Simulation summary

At the r²SCAN+D4 level, NH4Br3 [No. 62] shows a calculated band gap of 2.46 eV.
At the r²SCAN level, VUNaO6 [No. 14] shows a calculated band gap of 2.35 eV.
At the HSE level, AlLi3P2 [No. 122] shows a calculated band gap of 2.12 eV. Measurements on AlLi3P2 (orthorhombic, Cmce) find a band gap of 2.75 eV (approximate value).
According to DD-r²SCANH, Be2P3O6F7 [No. 155] has a calculated band gap of 12.45 eV.
At the DD-r²SCANH with spin-orbit coupling level, SrCs2Cl4 [No. 139] shows a calculated band gap of 8.46 eV.
At the evGW0 level, LiF·3H2O [P6322] shows a calculated band gap of 10.26 eV.
According to DD-RSH-CAM with spin-orbit coupling, InSiSe3 [R-3] has a calculated band gap of 1.95 eV.
At the r²SCAN level, Li5YO4 [Pmmn] shows a calculated band gap of 4.43 eV.
According to HSE, Lu2CSe [R-3m] has a calculated band gap of 0.13 eV.
At the DD-r²SCANH with spin-orbit coupling level, Pb4TlCs3 [No. 63] shows a calculated band gap of 1.20 eV.
At the HSE level, DyBO3 [C2/c] (remark: 4f levels left out) shows a calculated band gap of 7.30 eV.
At the HSE level, NaVN2 [Cmce] shows a calculated band gap of 1.78 eV.